According to r2SCAN, Nb3SbS6 [P63/mcm] has a cell volume per atom of 20.3 A^3/atom. At the PBEsol level, ThSnSe [No. 129] shows a lowest principal resistivity ρ_min at 300 K (phonon scattering only) of 8.21 μΩ cm, a ratio of the resistivity along the least conductive direction to that along the most conductive of 14.52, a resistivity due to phonon scattering at 77 K, calculated with Ziman's formula of 2.10 μΩ cm, a temperature coefficient of resistivity (TCR) due to electron-phonon scattering at 300 K of 0.35 % per K, an electron mean free time in the Drude model at 300 K of 20.9 fs and a ħω_p (PBEsol) of 4.44 eV. At the r2SCAN level, HfHF3 [No. 166] shows a volumetric mass density of 7.06 g/cm^3, an energy above the convex hull of competing phases of 197 meV per atom and an atomisation energy per atom of 5.21 eV per atom. According to r2SCAN+rVV10, NaLaMgH6 [No. 143] has a volumetric mass density of 3.26 g/cm^3 and an energy above the convex hull of competing phases of 25 meV per atom. At the r2SCAN+rVV10 level, RbSbCl6 [No. 148] shows a volumetric mass density of 3.18 g/cm^3, an energy above the convex hull of competing phases of 14 meV per atom and an atomisation energy per atom of 2.79 eV per atom. According to PBEsol, quasi-harmonic to first order, ZnAl7 [No. 225] has an average linear thermal expansion coefficient at 300 K (PBEsol) of 22.1 ppm/°C and an average Grüneisen parameter at 300 K (PBEsol) of 2.16. When BaS (Fm-3m) is measured, the smallest direct gap is 3.94 eV (NaCl structure, 2 K, at X). At the HSE06 level, NaCl-type BaS shows a calculated direct band gap of 3.28 eV. At the r2SCAN+rVV10, averaged at 300 K level, W2KrS4 [No. 187] shows a mean hole effective mass mh* of 1.44 m0. According to rev-vdW-DF2, PSCl [Cc] has a net magnetic moment μ of 0.00 μB per atom. According to r2SCAN+rVV10, BaHgPb [No. 194] has a volumetric mass density of 8.76 g/cm^3, an energy above the convex hull of competing phases of 19 meV per atom, an atomisation energy per atom of 2.66 eV per atom and an electronic density of states at the Fermi level N(EF) of 0.09 per eV per atom. At the r2SCAN+rVV10 level, NaCuCO3 [Pnma] shows a volumetric mass density of 3.57 g/cm^3, an energy above the convex hull of competing phases of 33 meV per atom and an atomisation energy per atom of 5.03 eV per atom. According to r2SCAN, Sn3O4 [No. 14] has a formation energy per atom of -1.59 eV per atom. At the r2SCAN level, Na2S2 [Pnnm] shows a net magnetic moment μ of 0.00 μB per atom. At the r2SCAN+rVV10 level, Cs4BaAs2 [No. 132] shows a volumetric mass density of 4.58 g/cm^3 and an atomisation energy per atom of 2.33 eV per atom. According to r2SCAN+rVV10, Rb4BaSrAg2 [No. 156] has a calculated bandgap of 0.00 eV. At the r2SCAN+rVV10 level, KTl2Bi [Fm-3m] shows a net magnetic moment μ of 0.00 μB per atom. According to r2SCAN, Ag2GaTe2I [No. 119] (element: Ag) has a minimum frequency of the Γ-point optical and cell-doubling zone-boundary phonons (r2SCAN) of 16 cm^-1. At the LDA level, RbMgCl3 [P63/mmc] shows an absorption length at 30.4 nm (TDDFT) of 104.0 nm, an absorption length at 58.4 nm (TDDFT) of 9.7 nm, a TD-DFT reflectivity R at λ = 30.4 nm of 0.40 %, a TD-DFT reflectivity R at λ = 58.4 nm of 10.4 % and a ratio of the absorption depth at 30.4 nm to that at 58.4 nm of 10.7. According to rev-vdW-DF2, Na2PtBr4 [No. 87] has a net magnetic moment μ of 0.00 μB per atom. At the PBEsol level, PmErCl6 [P-6] shows an isochoric thermal pressure coefficient γV at 300 K calculated with PBEsol of 2.32 MPa/K and an adiabatic temperature rise per unit pressure at 300 K (PBEsol) of 11.0 K/GPa. According to r2SCAN+rVV10, BaTaO3 [No. 221] has a cell volume per atom of 13.6 A^3/atom. According to r2SCAN, Na2O2 [No. 136] has an electronic part of the relative permittivity (εel) of 2.17. According to r2SCAN+rVV10, K2NbMo5S6 [No. 6] has a net magnetic moment μ of 0.00 μB per atom. According to r2SCAN, B2 TaRu (remark: the magnetic order is undecided) has an energetic preference for ferromagnetism over the lowest-lying alternative ordering of 4 meV per magnetic atom.